Calculated properties

[r2SCAN+rVV10] a shorted capacitor of wurtzite Zn0.67Mg0.33O (0001) between Au(111) electrodes, 8 cation planes thick, ordered alloy with zigzag chains of the rarer cation, fcc Au strained to fit the film, abrupt single-domain model (remark: not checked against measurements; an electrode reconstructed): out-of-plane polarization at the film center normalized to the bulk value = 97 %
[PBEsol ΔSCF on r2SCAN geometries] a-SiO₂ between two TaN(001) contacts (4.0 extra O/nm²), Si atom (bonded to 3 O at 1.65 to 1.70 Å and 1 Si at 2.41 Å; 1.2 Å from the defect's centre; 5.1 Å into the amorphous SiO2 from the electrode's outer plane) at an O vacancy (3.9 Å into the amorphous SiO2 from the electrode's outer plane) in a stack (remark: atoms' shifts narrowly missed their lab check; one small model of the interface; the oxide's binding energies are probably too high): Si 2p BE (vs. E_F, calibrated to one measured line) = 102.27 eV
[HSE06 on r2SCAN geometries] gallium zinc oxide (amorphous, 2 Ga per 1 Zn), O atom (bonded to 3 Ga; 3.31 Å from the defect) at an O vacancy holding two H (charge 0; as two H on metals; the missing O was bonded to 2 Ga and 2 Zn; nearest metals Ga at 2.2 Å, Ga at 2.4 Å, Zn at 2.5 Å, Zn at 2.6 Å and Ga at 3.6 Å) (remark: such values missed their lab check; a learned potential made the glass): oxygen-17 quadrupolar coupling C_Q = 5.64 MHz
[r2SCAN+rVV10] (0001) LaF₃, top La atom (originally bonded to 9 F) carrying 3 SCH3 (the surface has 3 F fewer), surface unit cell of 1.33 nm²: q_Bader(La) = 2.25 e, total net charge on the ligands (Bader) = -1.95 e, outward displacement Δz of the lanthanum atom = 0.00 Å, bond length from the La atom to its nearest bonded surface atom = 2.44 Å, number of unbroken bonds between the La atom and the surface = 7
[PBEsol ΔSCF on HSE06 geometries] HfO₂ on Al₂O₃ (both amorphous), O atom (bonded to 1 Al at 1.95 Å and 3 Hf at 2.15 to 2.25 Å; 4.5 Å from the defect's centre; 1.2 Å into the amorphous HfO2 from the interface) at interstitial H (charge -1; 3.5 Å into the amorphous HfO2 from the interface) in a stack (remark: atoms' shifts narrowly missed their lab check; one small model of the interface; includes a wider rearrangement of the stack): change in the same atom's O 1s binding energy on introducing the defect = -0.14 eV, initial-state part of the defect-induced O 1s BE shift (same atom, with vs. without the defect) = -0.19 eV, contribution of final-state screening to the oxygen 1s XPS shift compared with the same atom without the defect = 0.05 eV
[DFT-HSE06] interstitial Ti inside the layer in free-standing monolayer 2H-WSe2 (remark: the same atoms are lower as another defect; a charge is only barely stable; such values missed their lab check): (1+/0) charge transition level above the VBM = 0.14 eV, donor ionization energy (1+/0) = 1.93 eV, ε(+1/0) vs. vacuum = -5.33 eV
[ωB97M-V/SMD//B3LYP-D4 with 12 explicit outer waters and a learned potential's vibrations] aqueous conversion of [Sc(C10H12N2O8)(H2O)]⁻ (pentagonal bipyramidal, singlet, ligand bound by 2 amine N and 4 carboxyl O) to [Sc(C10H12N2O8)(H2O)2]⁻ (dodecahedral, singlet, ligand bound by 2 amine N and 4 carboxyl O), balanced by liquid water; ligand, in any protonation state: ethylenediaminetetraacetate (remark: not checked against measurements; unsure by about 10 kJ/mol; a structure keeps a stray imaginary mode): change in standard Gibbs free energy at 25 °C = 15.0 kJ/mol
[r2SCAN+rVV10//rev-vdW-DF2] Mo((CH₃)₃CN)2Cl₂* → Mo((CH₃)₃CN)2Cl* + Cl* on Mo(110) with 14.3 Al nm⁻² preadsorbed, 1.75 nm² surface supercell (remark: the same calculation in rev-vdW-DF2 missed its lab check on clean surfaces' barriers; the clean surface's value is doubtful): transition-state energy relative to that on the clean surface, both referenced to the gas phase = 3.14 eV
[optB86b-vdW on r2SCAN geometries] tantalum carbide (Ta₂C) in #164, Li at an interstitial site (Liᵢ) (remark: not checked against measurements): Li defect formation energy (reference: elemental bulk Li) = 3.52 eV
[PBE0-D3(BJ)//ωB97X-D3(BJ)] gaseous Co(tBu-dad)2⁺, triplet, cation of: bis(1,4-di-tert-butyl-1,4-diazabutadiene)cobalt: E_el(quintet) − E_el(triplet) = 0.35 eV
[harmonic transition-state theory on rev-vdW-DF2] HCHO* → CH₂* + O* step on ruthenium(0001) carrying 1.9 preadsorbed 1,3-cyclohexadiene (chd) molecules per nm², 1.59 nm² cell, chd: 1,3-cyclohexadiene (remark: this method missed its lab check on clean surfaces' barriers): log10(k_f/s⁻¹) at 200 °C = 4.6, log10(k_f/s⁻¹) at 300 °C = 6.1, log10(k_f/s⁻¹) at 400 °C = 7.2, 300 °C reverse rate constant per site at unit coverages, log10(k/s⁻¹) = -4.4
[PBEsol on r2SCAN+rVV10 geometries] perovskite NaTaO3, (001) film at +2% biaxial strain, space group P1, pseudocubic axes a ≤ b (remark: this method missed its lab check): ε_∞,aa = 5.13, ε_∞ along b = 5.28, cc component of the high-frequency dielectric tensor ε_∞ = 5.21
[PBEsol ΔSCF on HSE06 geometries] Al₂O₃ on InGaZn₄O₇ (both amorphous), O atom (bonded to 3 Zn at 1.97 to 2.10 Å and 1 In at 2.10 Å; 2.9 Å from the defect's centre; 2.9 Å into the amorphous InGaZn4O7 from the interface) at an O vacancy with added N (charge -1; 2.1 Å into the amorphous InGaZn4O7 from the interface) in a stack (remark: atoms' shifts narrowly missed their lab check; one small model of the interface): O 1s binding energy shift relative to the average inside the defect-free amorphous InGaZn₄O₇ = -0.93 eV, O 1s initial-state shift with respect to the average binding energy in the interior of the amorphous InGaZn₄O₇ without the defect = -0.98 eV, final-state shift ΔE_FS(O 1s) vs. the mean line inside a-InGaZn₄O₇ without the defect = 0.05 eV
[r2SCAN ΔSCF on r2SCAN+rVV10 geometries] hydroxyl-covered monoclinic ZrO₂(1̄11) with a bridging OH density of 4.5 × 10¹⁴ cm⁻², surface O atom (bonded to H and Zr, and to Hf of the adsorbate; 0.3 Å above the adsorbate-free surface's top heavy atom) beside intact adsorbed Hf(NEtMe)4, adsorbate coverage of 0.75 per nm² (remark: its lab check passed, but had no case like this; at best metastable, as a reacted form is lower; a bond of the surface opens): O 1s BE (vs. E_vac of the adsorbate-free surface, one-point calibration to experiment) = 536.18 eV, O 1s binding energy shift relative to the substrate peak = 1.52 eV, O 1s core-level shift excluding final-state screening, relative to the same line of the substrate = 0.66 eV, final-state term of ΔE_B(O 1s) relative to the substrate peak = 0.86 eV
[HSE06 on r2SCAN geometries] amorphous In-Ga-Zn-O (In:Ga:Zn = 2:1:3), O atom (bonded to 1 In and 2 Ga at 1.82 to 2.15 Å), defect-free, melt-quenched sample 6 (remark: such values missed their lab check; a learned potential made the glass; the sign means little, as η is near 1): oxygen-17 quadrupolar coupling C_Q = 4.78 MHz
[DFT-HSE06] wurtzite GaN, In substitutional on Ga neighboring a Mn substitutional on Ga (In(Ga)–Mn(Ga)), charge +1, spin 3/2, about C1 symmetry, nucleus: N with 1 Mn at 1.88 Å and 3 Ga at 1.99 to 2.01 Å, 1.88 Å from the atom with the most spin: isotropic hyperfine parameter A_iso of ¹⁴N = -3.64 MHz, axial part b of the ¹⁴N hyperfine interaction (A∥ = a_iso + 2b) = -2.28 MHz, e²Qq/h (¹⁴N) = 1.35 MHz, asymmetry parameter of the electric-field-gradient (EFG) tensor = 0.37, site spin magnetisation (Voronoi-cell integration) = -0.091 electrons, l = 0 projected spin population in the atom's PAW sphere = -0.006 electrons
[DFT-HSE06] baddeleyite-type HfO₂, F substitutional on O neighboring a Lu substitutional on Hf (F(O)–Lu(Hf)), charge -1, spin 1/2, on the O site with 3 Hf at a mean 2.08 Å, about C1 symmetry, nucleus: Lu with 6 O at 2.14 to 2.32 Å and 1 F at 2.23 Å, part of the defect, 4.22 Å from the atom with the most spin (remark: the isotropic part lacks core polarization): smallest in absolute value of the three ¹⁷⁵Lu principal hyperfine couplings = 0.07 MHz, principal ¹⁷⁵Lu hyperfine value (middle in size) = -0.30 MHz, principal ¹⁷⁵Lu hyperfine value (largest in size) = -0.38 MHz
[PBEsol on HSE06 geometries] bixbyite In2O3 in Ia-3, vanadium (V, which isn't a vacancy) on In's site, charge +1, spin 1/2, on the In site with 6 O at a mean 2.19 Å, about C2 symmetry, nucleus: In with 6 O at 2.11 to 2.38 Å, 3.39 Å from the atom with the most spin, mean of 2 alike (remark: the isotropic part lacks core polarization): A_iso(¹¹⁵In) = 47.2 MHz, b(¹¹⁵In) (A∥ = a + 2b) = 0.41 MHz
[r2SCAN ΔSCF on r2SCAN+rVV10 geometries] amorphous InGaZnO4 with 6.9 OH per nm², surface Ga atom (bonded to 4 O, and to O of the adsorbate; 1.1 Å below the adsorbate-free surface's top heavy atom) beside the adsorbed product of the step O-TiCl3* + H2O → O-TiCl2(OH)* + HCl (earlier: TiCl4 binds at O-H and loses Cl as HCl), coverage 0.86 per nm² (remark: its lab check passed, but had no case like this; one small patch, and a learned potential made the glass; the surface is metastable, as it has a lower form; its calibration, in a metal, may not carry over; the product may have lower forms): Ga 2p3/2 BE (vs. E_vac of the adsorbate-free surface, one-point calibration to experiment) = 1122.12 eV
[harmonic transition-state theory on optB88-vdW//rev-vdW-DF2] Ir(acac)(CO)₂(a) → Ir(CO)₂(a) + acac(a) on O-covered Ir(211), 7.7 O per nm², 1.82 nm² cell, acac: acetylacetonate (remark: the same calculation in rev-vdW-DF2 missed its lab check on clean surfaces' barriers; may be too fast, as any rise to the separated fragments isn't counted): log10 of the reactive uptake coefficient at 300 °C, excluding site blocking by the layer = -1.1
[DD-PBE0 on HSE06 geometries] beta-Si₃N₄, Ge substitutional on Si neighboring a Mg substitutional on Si (Ge(Si)–Mg(Si)), charge -1, spin 1/2, about Cs symmetry, nucleus: Si with 4 N at 1.73 to 1.74 Å, 3.31 Å from the atom with the most spin, mean of 2 alike (remark: the isotropic part lacks core polarization): A_iso(²⁹Si) = 2.97 MHz, A_dip(²⁹Si) (A∥ = A_iso + 2A_dip) = -0.58 MHz
[r2SCAN with HSE06 band edges + a polaron self-interaction correction] beta-Ga2O3 in C2/m, B on Ga's site, on the 4i site with 4 O neighbours at a mean 1.85 Å, in the growth that favours it most, with chemical potentials relative to the elements of -1.44 eV for B and -0.17 eV for Ga (remark: not checked against measurements): ΔE_f(q = +1) with the Fermi energy at the VBM = -0.10 eV
[r2SCAN+rVV10] Sb_5/Si(100)-p(2×2), clean, asymmetric dimers, most stable flat-lying geometry: shortest Sb-Sb distance in the cluster = 2.82 Å, d_min(Si_surf) = 2.58 Å, Hirshfeld net spin population N↑ − N↓ of the cluster = 0.8 μ_B, cluster–substrate binding energy excluding the relaxation of the detached cluster (positive = bound) = 9.46 eV
[r2SCAN+rVV10] shorted metal-ferroelectric-metal structure of Pca2_1 ZrO₂(001) with W(110) as top and bottom electrodes, 8 cation planes thick, bcc W strained to fit the film, abrupt single-domain model, polarization counted from cubic fluorite, with 1 O added for each outermost cation at its top interface, polarized away from the top interface (remark: not checked against measurements): n-type Schottky barrier shift at the top interface with respect to the stoichiometric case = 0.34 eV